Simulation summary

## bare Co(0001) slab, surface Co atom (bonded to 9 Co, and to 2 C of the adsorbate; 0.3 Å above the adsorbate-free surface's top heavy atom) beside the adsorbed product of the step W(CO)5* → W(CO)4* + CO* (earlier: W(CO)6 dissociates at its bond to CO), 1.19 nm⁻² coverage
RPBE ΔSCF on r²SCAN+rVV10 geometries results
remark: its lab check passed, but had no case like this; the product may have lower forms; about the mean of a spin-split line
Co 2p3/2 binding energy shift relative to the substrate peak: 0.36 eV